Relaxed structures from a DFT study of the Sb vacancy at the Al core of the 30° Shockley partial in AlSb (F-43m)

They can include metastable forms and reference structures, such as a clean host or a free molecule. Learned potentials proposed many of the starting structures, and made any amorphous part.

The defect in the dipole's cell (Al288Sb287, charge -2, net moment 1 μB), relaxed in r2SCAN:
575
Lattice="23.3494 -21.4254 1.0394 22.1577 21.4254 -0.9375 0 0 17.4789" pbc="T T T"
Sb 13.603 10.258 -0.378
Sb 28.799 10.218 -0.253
Al 16.146 11.141 -0.251
Al 31.295 11.158 -0.349
Sb 18.736 6.683 -0.203
Sb 26.328 6.658 -0.181
Al 28.846 7.54 -0.247
Al 21.269 7.56 -0.172
Sb 21.233 10.237 -0.188
Al 23.761 11.12 -0.19
Sb 16.163 13.824 -0.221
Sb 23.758 13.798 -0.151
Al 18.706 14.701 -0.154
Al 26.28 14.691 -0.187
Sb 23.907 3.101 -0.08
Al 18.808 4.007 -0.13
Al 26.43 3.982 -0.102
Sb 18.763 17.378 -0.066
Sb 26.312 17.368 -0.102
Al 21.306 18.276 -0.044
Sb 14.064 -0.464 0.101
Sb 21.548 -0.444 0.077
Al 16.538 0.445 0.054
Al 24.076 0.429 0.077
Sb 26.798 -3.975 0.249
Al 21.663 -3.116 0.197
Sb 29.491 -0.371 0.162
Al 32.195 0.616 0.243
Al 14.113 -3.141 0.286
Al 29.338 -3.052 0.328
Sb 31.901 -7.549 0.456
Al 11.681 -6.813 0.492
Sb 11.675 -4.183 0.503
Sb 9.137 -7.613 0.632
Al 34.368 -6.452 0.633
Sb 34.291 -3.685 0.679
Al 6.663 -3.129 0.775
Al 36.92 -2.997 0.932
Sb 6.747 -0.442 0.965
Al 4.277 0.464 1.036
Sb 44.849 -0.466 1.157
Al 42.344 0.44 1.213
Sb 36.875 -0.324 1.297
Sb 4.603 3.13 1.316
Al 7.178 3.995 1.401
Sb 7.236 6.68 1.502
Al 37.548 4.058 1.567
Sb 37.602 6.727 1.622
Al 9.789 7.542 1.708
Sb 12.433 3.059 1.831
Sb 35.041 3.237 1.758
Al 32.58 7.641 1.773
Sb 32.566 10.298 1.812
Al 12.331 11.191 1.777
Sb 30.114 6.645 1.924
Sb 14.909 6.679 1.879
Sb 17.424 10.249 1.945
Al 27.539 11.105 1.942
Al 14.959 3.996 1.958
Al 30.235 3.953 1.992
Sb 22.538 6.667 2.02
Al 25.063 7.547 2.004
Al 17.446 7.568 1.967
Sb 25.018 10.222 1.991
Al 19.96 11.13 1.994
Sb 19.969 13.808 2.031
Sb 27.523 13.778 1.981
Al 22.5 14.695 2.044
Sb 10.365 -0.65 2.144
Sb 20.093 3.114 2.076
Sb 27.711 3.081 2.072
Al 22.62 3.991 2.087
Sb 22.549 17.372 2.133
Al 25.077 18.278 2.107
Sb 25.412 -0.451 2.247
Al 20.264 0.444 2.249
Al 27.97 0.4 2.232
Al 34.262 0.646 2.158
Al 22.905 -17.397 2.344
Sb 17.749 -0.444 2.287
Al 12.752 0.416 2.257
Sb 20.384 -18.303 2.371
Sb 22.983 -14.719 2.432
Sb 22.949 -4.008 2.387
Al 17.875 -3.117 2.403
Al 25.476 -3.123 2.406
Al 17.954 -13.811 2.484
Al 25.512 -13.826 2.45
Sb 17.972 -11.136 2.518
Sb 25.544 -11.147 2.487
Al 28.077 -10.256 2.544
Al 20.489 -10.247 2.478
Sb 20.476 -7.571 2.464
Sb 28.078 -7.578 2.525
Al 15.418 -6.689 2.538
Al 22.998 -6.682 2.457
Sb 15.369 -4.016 2.481
Sb 30.579 -4.01 2.54
Al 30.613 -6.678 2.619
Sb 33.16 -11.184 2.708
Al 12.935 -10.274 2.653
Sb 12.92 -7.613 2.691
Al 10.39 -3.227 2.658
Sb 35.687 -7.532 2.771
Al 7.873 -6.745 2.838
Sb 7.884 -4.087 2.916
Al 32.923 -2.67 2.929
Al 38.234 -6.67 2.984
Sb 38.275 -3.989 3.058
Al 8.17 0.432 3.123
Al 40.837 -3.136 3.156
Sb 3.058 -0.462 3.224
Sb 41.004 -0.456 3.338
Al 0.559 0.448 3.282
Al 38.479 0.435 3.37
Sb 8.483 3.082 3.587
Sb 38.78 3.11 3.704
Al 36.351 7.6 3.825
Al 11.066 3.902 3.943
Al 33.78 4.168 3.908
Sb 11.071 6.611 3.926
Sb 31.504 2.776 4.035
Sb 33.815 6.809 3.952
Al 13.604 7.555 4.038
Sb 13.602 10.254 3.987
Al 31.308 11.141 4.024
Al 32.046 -0.282 4.081
Al 28.856 7.54 4.107
Sb 28.804 10.218 4.115
Al 16.14 11.148 4.116
Sb 16.152 13.836 4.14
Sb 16.264 3.108 4.183
Al 18.8 3.997 4.241
Al 26.424 3.973 4.233
Sb 18.728 6.675 4.167
Sb 26.336 6.653 4.181
Al 21.261 7.555 4.197
Sb 21.229 10.233 4.18
Al 23.758 11.118 4.18
Sb 23.76 13.797 4.218
Al 18.695 14.708 4.214
Al 26.284 14.689 4.182
Sb 23.903 3.099 4.277
Sb 18.744 17.386 4.303
Sb 26.325 17.37 4.268
Al 21.284 18.28 4.325
Sb 21.578 -0.452 4.422
Sb 29.275 -0.493 4.41
Al 24.097 0.427 4.403
Sb 24.148 -18.298 4.525
Al 26.69 -17.397 4.545
Sb 13.907 -0.467 4.542
Al 16.431 0.441 4.45
Al 19.125 -17.402 4.566
Sb 26.771 -14.719 4.639
Al 21.717 -13.828 4.623
Al 19.209 -6.689 4.649
Sb 19.156 -4.015 4.583
Sb 26.718 -4.042 4.624
Al 21.671 -3.124 4.559
Sb 19.198 -14.723 4.651
Al 29.314 -13.836 4.715
Sb 21.742 -11.151 4.66
Sb 29.351 -11.153 4.742
Al 16.711 -10.255 4.713
Al 24.267 -10.263 4.667
Sb 16.696 -7.583 4.705
Sb 24.255 -7.589 4.652
Al 26.784 -6.709 4.694
Al 14.097 -3.137 4.668
Al 29.236 -3.15 4.665
Sb 14.207 -11.166 4.803
Sb 31.905 -7.576 4.827
Al 31.892 -10.264 4.871
Al 11.636 -6.706 4.875
Al 34.437 -6.634 4.945
Sb 11.598 -4.025 4.893
Sb 34.466 -3.95 4.871
Sb 9.132 -7.619 5.005
Al 34.803 0.677 4.969
Al 6.692 -3.156 5.141
Al 37.013 -3.087 5.255
Sb 6.888 -0.472 5.301
Al 4.381 0.45 5.395
Sb 44.748 -0.459 5.529
Sb 37.202 -0.417 5.546
Al 42.23 0.445 5.578
Sb 4.618 3.124 5.681
Al 7.182 3.999 5.756
Al 37.542 4.051 5.894
Sb 7.237 6.681 5.867
Sb 35.05 3.171 6.002
Sb 37.601 6.718 5.988
Al 9.79 7.539 6.075
Sb 12.399 3.042 6.216
Al 30.233 3.846 6.192
Sb 30.122 6.566 6.244
Al 32.577 7.604 6.17
Sb 32.563 10.266 6.194
Al 12.34 11.163 6.159
Al 14.947 3.974 6.335
Sb 14.897 6.662 6.253
Al 17.438 7.558 6.336
Sb 17.418 10.241 6.309
Al 27.537 11.097 6.309
Sb 20.101 3.112 6.441
Sb 27.692 3.062 6.41
Sb 22.539 6.665 6.386
Al 25.065 7.54 6.363
Sb 25.016 10.217 6.359
Al 19.955 11.124 6.361
Sb 19.965 13.803 6.393
Sb 27.515 13.77 6.355
Al 22.497 14.693 6.408
Al 27.897 0.387 6.539
Al 22.627 3.989 6.45
Sb 22.544 17.372 6.491
Al 25.07 18.279 6.466
Sb 17.794 -0.454 6.6
Sb 25.36 -0.472 6.604
Sb 33.01 -0.509 6.619
Al 20.297 0.442 6.586
Sb 20.354 -18.305 6.741
Al 22.883 -17.401 6.716
Sb 22.97 -14.723 6.801
Al 17.952 -13.819 6.849
Al 25.5 -13.828 6.822
Al 20.483 -10.256 6.85
Sb 20.466 -7.581 6.839
Al 22.987 -6.695 6.83
Sb 15.387 -4.04 6.831
Sb 22.927 -4.021 6.765
Al 17.888 -3.128 6.761
Al 25.448 -3.141 6.781
Al 12.666 0.414 6.774
Sb 25.537 -11.151 6.857
Sb 17.966 -11.145 6.89
Al 28.073 -10.266 6.917
Sb 28.075 -7.59 6.893
Al 15.428 -6.714 6.895
Sb 30.601 -4.016 6.883
Al 12.933 -10.308 6.994
Sb 12.93 -7.649 6.999
Al 30.611 -6.688 6.987
Al 33.167 -3.129 7.019
Sb 33.162 -11.191 7.079
Sb 35.703 -7.571 7.163
Al 7.868 -6.766 7.213
Al 10.376 -3.281 7.18
Sb 7.861 -4.106 7.312
Al 38.239 -6.679 7.366
Sb 38.279 -3.992 7.46
Al 40.834 -3.126 7.539
Sb 3.058 -0.458 7.539
Al 0.56 0.452 7.599
Al 7.987 0.472 7.578
Sb 10.368 -0.665 7.792
Sb 40.932 -0.441 7.754
Al 38.395 0.486 7.834
Sb 8.455 3.105 7.965
Sb 38.734 3.147 8.081
Al 36.352 7.596 8.196
Al 11.055 3.915 8.328
Al 33.861 3.998 8.264
Sb 11.062 6.617 8.3
Sb 33.853 6.684 8.309
Al 13.603 7.549 8.416
Al 28.86 7.491 8.441
Sb 13.606 10.243 8.371
Al 31.297 11.129 8.388
Sb 31.386 3.09 8.483
Sb 26.333 6.641 8.543
Sb 18.735 6.683 8.536
Sb 28.805 10.179 8.466
Al 16.146 11.136 8.486
Al 23.756 11.116 8.549
Sb 16.165 13.821 8.51
Sb 16.288 3.115 8.553
Sb 23.907 3.094 8.644
Al 18.817 4.007 8.608
Al 26.431 3.965 8.597
Al 21.269 7.558 8.566
Sb 21.227 10.236 8.551
Sb 23.747 13.795 8.589
Al 18.705 14.702 8.582
Al 26.269 14.684 8.551
Sb 26.287 17.361 8.638
Al 31.579 0.433 8.651
Sb 18.762 17.38 8.666
Al 21.3 18.28 8.694
Sb 21.551 -0.453 8.8
Sb 29.088 -0.485 8.789
Al 24.073 0.422 8.777
Al 16.591 0.454 8.79
Sb 24.148 -18.297 8.885
Al 19.102 -17.403 8.939
Al 26.69 -17.397 8.907
Al 21.659 -3.127 8.936
Sb 14.127 -0.488 8.852
Sb 19.191 -14.723 9.023
Sb 26.77 -14.72 9.003
Al 21.712 -13.83 8.994
Sb 21.743 -11.152 9.031
Al 24.268 -10.262 9.038
Sb 24.259 -7.586 9.022
Al 19.199 -6.691 9.023
Sb 19.145 -4.016 8.959
Sb 26.745 -4.03 8.982
Al 14.146 -3.171 9.029
Al 29.282 -3.149 9.025
Al 29.315 -13.845 9.086
Sb 29.351 -11.161 9.114
Al 16.703 -10.263 9.085
Sb 16.686 -7.589 9.08
Al 26.789 -6.703 9.06
Sb 14.191 -11.16 9.176
Al 31.891 -10.271 9.241
Sb 31.904 -7.581 9.198
Al 11.688 -6.869 9.226
Sb 11.711 -4.238 9.238
Al 34.442 -6.655 9.33
Sb 34.471 -3.967 9.274
Sb 9.136 -7.639 9.371
Al 6.638 -3.151 9.512
Al 37.018 -3.073 9.665
Sb 6.681 -0.459 9.695
Al 4.222 0.475 9.782
Sb 44.818 -0.46 9.879
Al 42.312 0.448 9.914
Sb 37.162 -0.404 10.055
Sb 4.593 3.134 10.058
Al 7.171 3.997 10.148
Sb 7.23 6.68 10.247
Al 37.557 4.076 10.317
Sb 37.611 6.738 10.369
Sb 35.056 3.246 10.494
Al 9.784 7.541 10.453
Al 32.597 7.598 10.502
Sb 32.572 10.264 10.545
Al 12.339 11.163 10.538
Sb 12.446 3.071 10.567
Sb 14.91 6.689 10.63
Sb 30.105 6.66 10.648
Sb 10.435 -0.671 10.749
Al 14.976 4.006 10.704
Al 30.176 3.983 10.701
Al 25.073 7.536 10.735
Al 17.45 7.572 10.709
Sb 25.022 10.214 10.724
Sb 17.421 10.253 10.688
Al 19.958 11.132 10.736
Al 27.544 11.091 10.661
Sb 27.525 13.769 10.71
Sb 20.108 3.113 10.814
Sb 27.672 3.09 10.808
Al 22.636 3.986 10.824
Sb 22.546 6.662 10.755
Sb 19.96 13.812 10.774
Al 22.492 14.697 10.785
Sb 32.735 -0.468 10.904
Sb 22.533 17.375 10.876
Al 25.062 18.277 10.851
Sb 25.33 -0.466 10.994
Sb 17.795 -0.446 11.021
Al 12.83 0.439 10.973
Al 20.309 0.444 10.993
Al 27.84 0.42 10.973
Sb 20.363 -18.3 11.101
Al 22.889 -17.398 11.08
Sb 22.941 -4.016 11.131
Al 17.894 -3.122 11.144
Al 25.467 -3.137 11.149
Sb 22.975 -14.721 11.17
Al 17.962 -13.808 11.226
Al 25.505 -13.829 11.192
Sb 25.537 -11.151 11.227
Al 20.489 -10.249 11.22
Sb 20.472 -7.575 11.207
Al 22.992 -6.689 11.199
Sb 15.393 -4.034 11.224
Sb 17.973 -11.136 11.261
Al 28.072 -10.266 11.286
Sb 28.068 -7.589 11.262
Al 15.429 -6.708 11.276
Sb 30.564 -4.023 11.265
Al 35.049 0.719 11.348
Al 12.94 -10.3 11.39
Sb 12.933 -7.641 11.427
Al 30.603 -6.698 11.356
Al 10.405 -3.285 11.356
Al 33.087 -3.084 11.358
Sb 33.159 -11.188 11.454
Sb 35.708 -7.571 11.547
Al 7.875 -6.754 11.569
Sb 7.884 -4.09 11.644
Al 38.254 -6.702 11.736
Sb 38.309 -4.024 11.826
Al 8.156 0.44 11.774
Al 40.866 -3.146 11.909
Sb 3.02 -0.462 11.964
Al 0.523 0.453 12.018
Sb 41.126 -0.475 12.11
Al 38.636 0.407 12.184
Sb 8.502 3.074 12.315
Sb 38.786 3.105 12.452
Al 36.368 7.617 12.577
Al 11.085 3.911 12.688
Al 33.878 4.179 12.703
Sb 11.073 6.617 12.665
Sb 33.833 6.821 12.703
Al 31.313 11.144 12.748
Al 13.604 7.569 12.795
Al 28.848 7.561 12.842
Sb 28.804 10.234 12.845
Sb 13.596 10.272 12.763
Sb 16.28 3.116 12.924
Sb 31.44 3.109 12.881
Sb 18.737 6.679 12.906
Sb 26.338 6.656 12.925
Al 21.271 7.556 12.935
Sb 21.235 10.235 12.917
Al 16.142 11.147 12.867
Al 23.764 11.118 12.915
Sb 16.149 13.831 12.907
Al 26.289 14.687 12.915
Sb 23.907 3.101 13.029
Al 18.815 4.002 12.98
Al 26.424 3.977 13.001
Sb 23.763 13.798 12.953
Al 18.693 14.704 12.968
Sb 26.332 17.369 12.999
Al 31.563 0.422 13.138
Sb 18.738 17.381 13.071
Al 21.28 18.278 13.081
Sb 13.956 -0.466 13.243
Sb 29.067 -0.459 13.211
Sb 21.599 -0.445 13.193
Al 16.469 0.448 13.168
Al 24.125 0.433 13.203
Sb 24.137 -18.295 13.261
Al 19.126 -17.4 13.311
Al 26.682 -17.394 13.289
Sb 19.166 -4.008 13.331
Al 21.681 -3.118 13.31
Sb 19.207 -14.719 13.394
Sb 26.768 -14.715 13.38
Al 21.724 -13.823 13.365
Sb 21.748 -11.144 13.402
Al 24.273 -10.253 13.409
Sb 24.262 -7.577 13.394
Al 19.215 -6.681 13.394
Al 26.792 -6.692 13.433
Sb 26.746 -4.019 13.36
Al 14.109 -3.139 13.394
Al 29.276 -3.122 13.42
Al 29.313 -13.832 13.461
Sb 29.352 -11.147 13.485
Al 16.721 -10.246 13.458
Sb 16.703 -7.576 13.453
Sb 14.215 -11.152 13.552
Al 31.893 -10.252 13.613
Sb 31.91 -7.559 13.568
Al 11.643 -6.708 13.593
Sb 11.611 -4.028 13.604
Sb 34.457 -3.896 13.62
Sb 9.136 -7.614 13.736
Al 34.438 -6.598 13.689
Al 6.699 -3.149 13.876
Al 37.043 -3.098 14.011
Sb 6.915 -0.465 13.993
Al 35.119 0.717 13.961
Al 4.394 0.449 14.104
Sb 44.775 -0.462 14.299
Sb 37.438 -0.472 14.398
Al 42.269 0.445 14.371
Sb 4.624 3.122 14.415
Al 7.194 3.987 14.498
Sb 7.245 6.676 14.603
Al 37.597 4.087 14.661
Sb 37.632 6.75 14.738
Sb 35.113 3.252 14.843
Al 9.794 7.546 14.817
Sb 12.42 3.059 14.945
Al 32.584 7.655 14.908
Sb 32.568 10.309 14.93
Al 12.318 11.231 14.921
Sb 14.909 6.672 14.995
Sb 30.103 6.691 15.024
Al 27.541 11.106 15.049
Al 14.958 3.986 15.075
Al 30.184 4.016 15.052
Sb 22.543 6.668 15.128
Al 25.068 7.547 15.11
Al 17.447 7.564 15.077
Sb 17.427 10.245 15.054
Sb 25.021 10.222 15.098
Al 19.964 11.125 15.102
Sb 19.974 13.803 15.139
Sb 27.523 13.779 15.091
Al 22.505 14.694 15.149
Sb 20.104 3.117 15.186
Sb 27.694 3.095 15.196
Al 22.631 3.993 15.203
Sb 22.558 17.371 15.235
Al 25.087 18.279 15.207
Sb 33.015 -0.331 15.297
Al 20.29 0.446 15.341
Sb 17.782 -0.445 15.35
Sb 25.426 -0.438 15.424
Al 12.662 0.418 15.421
Sb 20.362 -18.3 15.487
Al 22.889 -17.396 15.461
Sb 22.977 -14.716 15.545
Sb 22.956 -3.999 15.51
Al 17.884 -3.117 15.501
Al 25.484 -3.113 15.535
Al 27.985 0.433 15.476
Al 17.978 -13.794 15.594
Al 25.507 -13.817 15.565
Sb 17.983 -11.122 15.635
Sb 25.546 -11.138 15.598
Al 20.498 -10.236 15.593
Sb 20.481 -7.562 15.583
Sb 28.087 -7.564 15.632
Al 15.427 -6.692 15.636
Al 23.003 -6.674 15.574
Sb 15.38 -4.021 15.577
Sb 30.604 -3.967 15.638
Al 12.939 -10.271 15.736
Al 28.081 -10.246 15.659
Sb 12.925 -7.612 15.743
Al 30.618 -6.649 15.723
Al 33.126 -2.978 15.744
Sb 33.161 -11.178 15.82
Al 7.874 -6.747 15.947
Al 10.387 -3.233 15.873
Sb 35.655 -7.473 15.958
Sb 7.877 -4.088 16.043
Al 38.223 -6.671 16.128
Sb 38.238 -3.993 16.248
Al 40.81 -3.129 16.304
Sb 10.424 -0.64 16.322
Sb 3.099 -0.459 16.274
Al 8.051 0.453 16.283
Al 0.598 0.45 16.354
Sb 40.977 -0.45 16.555
Al 38.441 0.459 16.7
Sb 8.467 3.093 16.701
Sb 38.767 3.134 16.838
Al 36.375 7.646 16.937
Sb 11.067 6.613 17.036
Al 11.062 3.906 17.062
Al 33.879 4.142 17.056
Sb 33.865 6.797 17.056
Al 13.601 7.559 17.149
Sb 31.438 3.163 17.228
Sb 16.282 3.111 17.292
Sb 24.161 -18.296 17.625
Al 26.703 -17.396 17.646
Al 19.124 -17.399 17.693
Sb 26.78 -14.716 17.741
Al 21.723 -13.819 17.738
Sb 19.145 -4.001 17.699
Sb 19.204 -14.717 17.768
Al 29.325 -13.837 17.822
Sb 21.757 -11.138 17.772
Al 16.715 -10.234 17.826
Al 24.282 -10.24 17.78
Sb 16.688 -7.563 17.822
Sb 24.286 -7.559 17.763
Al 19.203 -6.674 17.763
Al 26.819 -6.658 17.803
Sb 14.202 -11.115 17.918
Sb 29.358 -11.149 17.851
Al 31.897 -10.246 17.979
